{"formula": "tetragonal MnCoAl2", "sg": "P4/mmm", "xc": "r2SCAN meta-GGA", "mean phonon frequency (Mn) [cm-1]": 205, "mean phonon frequency (Co) [cm-1]": 220, "mean phonon frequency (Al) [cm-1]": 312}
{"formula": "orthorhombic K2CdSn", "sg": "Cmcm", "xc": "r2SCAN meta-GGA", "mean phonon frequency (K) [cm-1]": 87, "mean phonon frequency (Cd) [cm-1]": 78, "mean phonon frequency (Sn) [cm-1]": 86}
{"formula": "cubic Cs2ZrCl6", "sg": "Fm-3m", "xc": "r2SCAN+rVV10", "mean phonon frequency (Cs) [cm-1]": 55, "mean phonon frequency (Zr) [cm-1]": 179, "mean phonon frequency (Cl) [cm-1]": 161}
{"formula": "hexagonal MnMoSe4", "sg": "P-6m2", "xc": "r2SCAN+rVV10", "mean phonon frequency (Mn) [cm-1]": 227, "mean phonon frequency (Mo) [cm-1]": 226, "mean phonon frequency (Se) [cm-1]": 169}